compound  system  theory  remark  result
clean β-Si<sub>3</sub>N<sub>4</sub>(10-10) surface  etch step SF6(g) → F (on 1 Si) + SF5 (near the surface, with no covalent bond to it), with the surface's N-Si and N-Si parted (SF6 breaking its S-F bond), 1.32 nm² supercell  r2SCAN+rVV10  not checked against measurements; no saddle was found; the barrier from the intact adsorbed state is unknown  activation energy barrier with the start of the path taken as zero 0.00 eV
Ge(111), with one H on each top Ge atom  etch step (*Ge)SiCl3 + H2O(g) → *GeH + SiCl3(OH)(g) (H2O breaking the last Si-Ge back bond), 1.25 nm² cell  RPBE//r2SCAN+rVV10  r2SCAN+rVV10 missed its lab check on barriers  E(TS) − E(adsorbed reactants) 1.51 eV; barrier height relative to the separated reactants 1.58 eV; reverse activation energy relative to the adsorbed products 2.32 eV; effective barrier (largest energy rise from an earlier to a later state along the pathway, including desorption) 1.58 eV
otherwise H-covered Si(110)  reaction Ge2H6(g) → Ge2H5* + H* (dissociative adsorption) at two top atoms that face each other across a trough (bare Si and bare Si), 1.25 nm² cell  r2SCAN+rVV10  this method missed its lab check on barriers; a barrierless path may exist  surface reaction barrier from the adsorbed reactant, E<sub>act</sub> 0.06 eV; transition state energy with respect to the isolated reactants -0.26 eV; ΔE‡_rev 2.39 eV; ΔE‡_overall, largest rise from any state to a subsequent one 0.06 eV
Si<sub>0.5</sub>Ge<sub>0.5</sub>(001)-(2×1) at the Si in-plane lattice parameter (ε = −2.0%), otherwise clean  reaction GaCH3* → Ga* + CH3* (decomposition of an adsorbed fragment; the group's CH3 moves to a surface Ge atom that is bonded to its site) bridging neighbouring atoms of two dimers in one row (Si and Si), surface cell area 2.36 nm²  HSE06-D3(BJ)//r2SCAN+rVV10  r2SCAN+rVV10 missed its lab check on barriers; one random arrangement of the alloy; the reference surface relaxed to a lower form  energy barrier 1.17 eV; ΔE‡_rev 1.68 eV
clean bixbyite In<sub>2</sub>O<sub>3</sub>(111)  ligand transfer O* + SOBr2 → O-SOBr* + Br*, which hands Br to a top In atom (originally bonded to 5 O), surface unit cell of 1.78 nm²  rev-vdW-DF2//r2SCAN+rVV10  not checked against measurements; the barrier may be largely the molecule's release from another site  forward activation barrier starting from the adsorbed reactant 0.48 eV; TS energy relative to separated reactants -0.42 eV; activation barrier in the reverse direction 0.82 eV
fluorinated α-Al2O3(0001), with 15.3 F per nm²  ligand transfer F* + CH3COCl → Cl* + CH3COF, which hands Cl to a top Al atom (originally bonded to 3 O and 3 F), 1.37 nm² cell  HSE06-D3(BJ)//r2SCAN+rVV10  r2SCAN+rVV10 missed its lab check on barriers; a higher saddle may lie on the way; a surface atom is also pulled from its site; the products lie above the transition state; the saddle covers only part of the step  forward activation barrier starting from the adsorbed reactant 1.89 eV; TS energy relative to separated reactants 1.57 eV
amorphous SiO<sub>2</sub> with 4.1 OH/nm²  reaction O-H* + O-NbCl4* → (O)2NbCl3* + HCl (later ligand exchange; following O-H* + NbCl5 → O-NbCl4* + HCl; the grafted Nb is bonded to one O and one OH of the surface), surface cell area 1.45 nm²  ωB97M-V//r2SCAN+rVV10  r2SCAN+rVV10 missed its lab check on barriers; a higher saddle may lie on the way; one patch of a glass that a learned potential made  energy barrier 0.64 eV; reverse activation energy from the adsorbed products 0.25 eV; overall reaction barrier, maximum energy rise from any state to a subsequent state, including product desorption 0.78 eV
a-Si<sub>2</sub>N<sub>2</sub>O with coverages of 1.7 nm⁻² for NH<sub>2</sub>, 3.4 nm⁻² for OH and 3.4 nm⁻² for NH  etch step (*NH)2(*O)Si(OH) + HF(g) + H2O(g) → (*NH)2SiF(OH) + *OH + H2O(g) (HF breaking the Si-O back bond, with H2O as the proton's relay), Si center, neighbors before reaction O (1.62 Å), O (1.66 Å), N (1.70 Å) and N (1.73 Å), scission of the 1.66 Å bond, 1.18 nm² cell  RPBE//r2SCAN+rVV10  r2SCAN+rVV10 missed its lab check on barriers; a lower path may exist; its edge-sharing tetrahedra may be unusually reactive; one patch of a glass that a learned potential made; one site of one small amorphous model; the surface is metastable, as it has a lower form  E(TS) − E(adsorbed reactants) 2.85 eV; barrier height relative to the separated reactants 2.04 eV; reverse activation energy relative to the adsorbed products 2.68 eV
non-crystalline HfF<sub>4</sub>  ligand transfer F* + SnCl4 → Cl* + SnFCl3, which hands Cl to a top Hf atom (originally bonded to 6 F), surface unit cell of 1.39 nm²  rev-vdW-DF2//r2SCAN+rVV10  r2SCAN+rVV10 missed its lab check on barriers; a higher saddle may lie on the way; a lower path may exist; one site of one small amorphous model  forward activation barrier starting from the adsorbed reactant 0.33 eV; TS energy relative to separated reactants -0.20 eV; reverse activation energy from the adsorbed products -0.01 eV; overall activation energy with desorption included, taken as the largest climb from any state to a later one 1.08 eV
hydroxylated rutile SnO2(110), with 4.7 terminal OH and 4.7 bridging OH per nm²  reaction O-H* + Sn(dmamp)2 → O-Sn(dmamp)* + Hdmamp (first ligand exchange; dmamp = 1-dimethylamino-2-methyl-2-propoxo), 1.29 nm² cell  r2SCAN+rVV10  this method missed its lab check on barriers; a lower path may exist; crowded by its periodic images; sensitive to the slab's thickness  surface reaction barrier from the adsorbed reactant, E<sub>act</sub> 0.62 eV; transition state energy with respect to the isolated reactants -0.69 eV; reverse activation energy from the adsorbed products 0.15 eV; overall reaction barrier, maximum energy rise from any state to a subsequent state, including product desorption 0.62 eV
(010)-oriented β-Ga<sub>2</sub>O<sub>3</sub> with a hydroxylated surface, 5.8 terminal and 5.8 bridge-bonded OH per nm²  reaction O-H* + GaI3 → O-GaI2* + HI (first ligand exchange), surface cell area 1.37 nm²  r2SCAN+rVV10  this method missed its lab check on barriers; a lower path may exist  surface reaction barrier from the adsorbed reactant, E<sub>act</sub> 1.56 eV; transition state energy with respect to the isolated reactants -0.21 eV; reverse activation energy from the adsorbed products 0.89 eV; overall reaction barrier, maximum energy rise from any state to a subsequent state, including product desorption 1.56 eV
non-crystalline TiSi<sub>2</sub>O<sub>6</sub>  reaction Si-O + NH3 → Si-NH2 + H-O of one molecule with one Si-O bond, single typical site: bond length 1.63 Å, Si under attack with 4 O neighbors, departing O with 2 Si neighbors and a bond angle of 126°  rev-vdW-DF2 on r2SCAN+rVV10 geometries  barely checked against measurements; a learned potential made the glass; other bonds change too; probably about 0.2 eV too low, to judge by coupled cluster on molecules; the search is unsure in glasses with a metal; includes the molecule's move from another atom, where it may react more easily  barrier height from the molecule's lowest-energy configuration adjacent to the bond 2.23 eV
TiN(111) capped by a complete NH layer occupying the next N layer's sites  reaction N-H* + Ti(OiPr)4 → N-Ti(OiPr)3* + iPrOH (first ligand exchange), surface cell area 0.93 nm²  rev-vdW-DF2//r2SCAN+rVV10  r2SCAN+rVV10 missed its lab check on barriers; a higher saddle may lie on the way; crowded by its periodic images  surface reaction barrier from the adsorbed reactant, E<sub>act</sub> 0.91 eV; transition state energy with respect to the isolated reactants -0.24 eV; reverse activation energy from the adsorbed products 0.00 eV
bare InP(110)  etch step (*P)2(*PBr)InBr → the surface without it + InBr(g) (InBr leaving; once the site has reacted with 1 Br2), 1.47 nm² cell  HSE06-D3(BJ)//r2SCAN+rVV10  not checked against measurements; a lower path may exist; a spin crossing wasn't calculated  reaction barrier 2.76 eV; overall activation energy with desorption included, taken as the largest climb from any state to a later one 3.15 eV
LaF<sub>3</sub>(0001)  ligand transfer F* + Zn(acac)2 → acac* + ZnF(acac), which hands acac to a top La atom (originally bonded to 9 F), surface unit cell of 1.33 nm²  ωB97M-V//r2SCAN+rVV10  r2SCAN+rVV10 missed its lab check on barriers; a higher saddle may lie on the way; a lower path may exist  forward activation barrier starting from the adsorbed reactant 1.04 eV; TS energy relative to separated reactants -1.06 eV; reverse activation energy from the adsorbed products 0.30 eV; overall activation energy with desorption included, taken as the largest climb from any state to a later one 2.70 eV
MgF<sub>2</sub>(110)  ligand transfer F* + GeCl4 → Cl* + GeFCl3, which hands Cl to a top Mg atom (originally bonded to 5 F), surface unit cell of 1.58 nm²  ωB97M-V//r2SCAN+rVV10  r2SCAN+rVV10 missed its lab check on barriers; the products lie above the transition state; the saddle covers only part of the step  forward activation barrier starting from the adsorbed reactant 0.51 eV; TS energy relative to separated reactants -0.24 eV
LiF(100)  ligand transfer F* + SiHCl3 → Cl* + SiHFCl2, which hands Cl to a top Li atom (originally bonded to 5 F), surface unit cell of 1.18 nm²  r2SCAN+rVV10  this method missed its lab check on barriers; the saddle may be that of another motion  forward activation barrier starting from the adsorbed reactant 0.82 eV; TS energy relative to separated reactants 0.43 eV; reverse activation energy from the adsorbed products 1.09 eV; overall activation energy with desorption included, taken as the largest climb from any state to a later one 0.82 eV
amorphous hydrogenated silicon carbonitride (a-SiCN:H) containing 21 at.% hydrogen (Si<sub>46</sub>N<sub>32</sub>C<sub>26</sub>H<sub>28</sub> model)  reaction Si-H + HCl → Si-Cl + H2 of one molecule with one Si-H bond, for the bond with the lowest-energy transition state found  rev-vdW-DF2 on r2SCAN+rVV10 geometries  barely checked against measurements; the glass is a bond-switching model; this glass's gap and easiest reactions may be those of defects; probably about 0.2 eV too low, to judge by coupled cluster on molecules  barrier height from the molecule's lowest-energy configuration adjacent to the bond 0.89 eV
F-terminated m-ZrO<sub>2</sub>(-111) (18.0 F nm⁻²)  ligand transfer F* + AlH(CH3)2 → H* + AlF(CH3)2, which hands H to a top Zr atom (originally bonded to 5 F and 3 O), surface unit cell of 1.33 nm²  HSE06-D3(BJ)//r2SCAN+rVV10  r2SCAN+rVV10 missed its lab check on barriers; a higher saddle may lie on the way; a lower path may exist; the saddle may be that of another motion; the starting site has a lower form; the surface is metastable, as it has a lower form  forward activation barrier starting from the adsorbed reactant 0.73 eV; TS energy relative to separated reactants -1.14 eV; reverse activation energy from the adsorbed products 0.26 eV
AlN(0001):H  reaction AlCH3(g) + H* → AlH(CH3)* (insertion in a surface bond) at a surface Al atom, three-quarters of the surface atoms H-terminated, A = 1.00 nm² per cell  RPBE//r2SCAN+rVV10  not checked against measurements  surface reaction barrier from the adsorbed reactant, E<sub>act</sub> 1.34 eV; transition state energy with respect to the isolated reactants -1.24 eV; ΔE‡_rev 0.75 eV
otherwise H-covered diamond(110)  reaction Br* + H* → HBr(g) (recombinative desorption) at two bonded surface atoms (C-Br and C-H), 1.07 nm² cell  HSE06-D3(BJ)//r2SCAN+rVV10  r2SCAN+rVV10 missed its lab check on barriers; a higher saddle may lie on the way; a lower path may exist; the products lie above the transition state; the saddle covers only part of the step; the saddle may be that of another motion; the surface rearranged as it relaxed  energy barrier 2.15 eV; overall reaction barrier, maximum energy rise from any state to a subsequent state, including product desorption 2.65 eV
bare (101) face of anatase-phase TiO<sub>2</sub>  reaction Hf(NMe2)3* → Hf(NMe2)2* + NMe2* (further dissociation; following Hf(NMe2)4 → Hf(NMe2)3* + NMe2*; the grafted Hf is bonded to three O of the surface), surface cell area 1.16 nm²  RPBE//r2SCAN+rVV10  not checked against measurements  activation barrier, largest rise from a minimum to a saddle 2.53 eV; backward barrier, largest climb from a minimum to a saddle 2.16 eV
4H-SiC(0001), with one H on each top Si atom  etch step (*C)Si(OH)3 + H2O(g) + H2O(g) → *CH + H2O(g) + Si(OH)4(g) (H2O breaking the last Si-C back bond, with a second H2O as the proton's relay; once the site has reacted with 2 H2O), 0.98 nm² cell  rev-vdW-DF2//r2SCAN+rVV10  r2SCAN+rVV10 missed its lab check on barriers; on the hexagonally stacked one of this polytype's two terraces; other bonds change too  E(TS) − E(adsorbed reactants) 1.97 eV; barrier height relative to the separated reactants 0.88 eV; effective barrier (largest energy rise from an earlier to a later state along the pathway, including desorption) 1.97 eV
bare GaP(110)  etch step *Ga + *PH2 + HCl(g) → *Ga-Cl + PH3(g) (HCl turning PH2 into PH3; once the site has reacted with 2 HCl), 1.25 nm² cell  HSE06-D3(BJ)//r2SCAN+rVV10  not checked against measurements; a lower path may exist; the saddle may be that of another motion  forward activation barrier starting from the adsorbed reactant 0.83 eV; TS energy relative to separated reactants 0.38 eV; reverse barrier (from the adsorbed state) 0.79 eV
non-crystalline HfOF<sub>2</sub>  ligand transfer F* + SiHCl(CH3)2 → Cl* + SiHF(CH3)2, which hands Cl to a top Hf atom (originally bonded to 6 F), surface unit cell of 1.39 nm²  rev-vdW-DF2//r2SCAN+rVV10  r2SCAN+rVV10 missed its lab check on barriers; a higher saddle may lie on the way; one site of one small amorphous model; the barrier may be largely the molecule's release from another site  forward activation barrier starting from the adsorbed reactant 0.90 eV; TS energy relative to separated reactants 0.16 eV; reverse activation energy from the adsorbed products 0.78 eV
Cl-covered Ge(001)-2×1  reaction GeCl2(g) + Cl* → GeCl3* (insertion in a surface bond) at a surface Sn atom next to Ge, surface cell area 2.56 nm²  r2SCAN+rVV10  not checked against measurements  surface reaction barrier from the adsorbed reactant, E<sub>act</sub> 0.31 eV; transition state energy with respect to the isolated reactants -0.16 eV; ΔE‡_rev 0.66 eV; ΔE‡_overall, largest rise from any state to a subsequent one 0.31 eV
non-crystalline Hf<sub>2</sub>Si<sub>2</sub>O<sub>5</sub>N<sub>2</sub>  reaction Hf-O + NH3 → Hf-NH2 + H-O of one molecule with one Hf-O bond, site: one bond selected for low TS energy, length: 2.24 Å, attacked Hf neighbours: 6 O, leaving O neighbours: 1 Si + 2 Hf, angles to the bond at O: 98°, 142°  r2SCAN on r2SCAN+rVV10 geometries  barely checked against measurements; a learned potential made the glass; other bonds change too; probably about 0.2 eV too low, to judge by coupled cluster on molecules; the search is unsure in glasses with a metal; includes the molecule's move from another atom, where it may react more easily  barrier height from the molecule's lowest-energy configuration adjacent to the bond 0.32 eV
bare Cu(100)  reaction H2O → OH* + H* (dissociative adsorption), 1.01 nm² cell  r2SCAN+rVV10  this method missed its lab check on barriers  surface reaction barrier from the adsorbed reactant, E<sub>act</sub> 0.82 eV; transition state energy with respect to the isolated reactants 0.33 eV; ΔE‡_rev 1.00 eV
Ru(0001) with its terrace covered by 4.0 O per nm²  etch step *RuO3 + *O → RuO4(g) (the Ru is an adatom, and takes O from the terrace), surface unit cell of 1.01 nm²  rev-vdW-DF2//r2SCAN+rVV10  not checked against measurements; a lower path may exist; a structure isn't fully relaxed; other bonds change too; the saddle may be that of another motion  reaction barrier 0.88 eV; backward barrier from an intermediate 0.27 eV
α-AlF3(01-12) at its fivefold site  ligand transfer F* + HBr → Br* + HF, which hands Br to a top Al atom (originally bonded to 5 F), 1.92 nm² cell  RPBE//r2SCAN+rVV10  r2SCAN+rVV10 missed its lab check on barriers; no saddle was found; the ligand ends on another atom  forward activation barrier starting from the adsorbed reactant 0.74 eV